Task: estimate the PET-OMat-S (machine-learned potential) result for a lanthanum dopant on a molybdenum site (site 1 of 2) in MoN [P6_3/mmc] (1 in 16).
Answer: ΔE_sub 0.92 eV

Q: What does r2SCAN+SOC give for a silver dopant on a zinc site (9-fold site) in Pt2Zn3Sn2 [P6_3/mmc] (1 in 18) (remark: doubtful: it includes the strain energy of another functional's geometry)?
A: The ΔE_sub is 0.85 eV.

Task: estimate the BLYP result for a chlorine dopant on a sulfur site (site 1 of 5) in Zr2Sn3S5Se5 [P1] (1 in 10) (remark: doubtful: it includes the strain energy of another functional's geometry).
Answer: ΔE_sub -1.31 eV

Q: What does PET-OMat-S (machine-learned potential) give for a platinum dopant on a gold site (site 1 of 3) in AuSnSb [R3] (1 in 12)?
A: The ΔE_sub is -0.81 eV.

Q: What does DFT (PBEsol) give for a sulfur dopant on a phosphorus site in Ti4P3 [I-43d] (1 in 12)?
A: The ΔE_sub is -0.05 eV.

Task: estimate the AM05 result for a phosphorus dopant on a sulfur site (site 1 of 2) in GaAlS3 [R32] (1 in 24) (remark: doubtful: it includes the strain energy of another functional's geometry).
Answer: ΔE_sub 2.17 eV

Q: What does r2SCAN meta-GGA give for a scandium dopant on a zinc site (site 2 of 2) in Zn3Ta2O8 [C2/c] (1 in 6)?
A: The ΔE_sub is -2.74 eV.

Q: What does r2SCAN meta-GGA give for a germanium dopant on a gallium site (site 2 of 2) in Ga3Al2B3P8 [P222] (1 in 6)?
A: The ΔE_sub is 1.62 eV.

Task: estimate the DFT (PBEsol) result for a germanium dopant on an indium site in Cu3Au-type Pt3In (1 in 8).
Answer: ΔE_sub 0.30 eV

Task: estimate the r2SCAN+rVV10 result for Sn substituting for In (next to 1 N) in In3AlN2As2 [Cm] (1 in 12).
Answer: ΔE_sub 0.36 eV

Q: What does r2SCAN meta-GGA give for a lutetium dopant on a lanthanum site in La2Y2Zr3O12 [R-3] (1 in 4)?
A: The ΔE_sub is 0.10 eV.

Task: estimate the r2SCAN meta-GGA result for a copper dopant on a palladium site in Mg5PdZn2 [Fmmm] (1 in 4).
Answer: ΔE_sub 1.48 eV

Q: What does r2SCAN meta-GGA give for a barium dopant on a calcium site in CaTaAs2 [R-3m] (1 in 7)?
A: The ΔE_sub is 0.76 eV.

Task: estimate the PET-OMat-S (machine-learned potential) result for a mercury dopant on an indium site (site 4 of 5) in ordered In0.875Ga0.125P0.75Sb0.25 [Cm] (1 in 14).
Answer: ΔE_sub 1.02 eV

Q: What does PET-OMat-S (machine-learned potential) give for a hafnium dopant on a zirconium site (14-fold site) in ZrCoSi2 [Immm] (1 in 8)?
A: The ΔE_sub is 0.32 eV.

Q: What does SevenNet-l3i5 (machine-learned potential) give for a niobium dopant on a hafnium site (site 2 of 2) in Hf4GaSnN2 [P-6m2] (1 in 16)?
A: The ΔE_sub is 0.87 eV.